{"compound": "MgZn2WO6", "space_group": "R3, #146", "system": "neutral vacancy on the W sublattice (V_W), 40-site supercell", "method": "RS-DDH", "computed energy gap between occupied and unoccupied states [eV]": 2.232, "total magnetic moment per cell [μ_B]": 6, "maximum local spin moment [μ_B]": 0.831}
{"compound": "weberite-type Na2Te2O7", "system": "Zn replacing Na (Zn_Na) (site 1 of 2), on 1 of 8 sublattice sites", "method": "r2SCAN+D3(BJ)", "ΔE_sub [eV]": 1.64}